Formula; Space group; System; Theory; Remark; Substitutional energy [eV]
In3GaO6; R3; Zn(Ga) center, 1 in 4; DFT-LDA; doubtful: it includes the strain energy of another functional's geometry; 3.07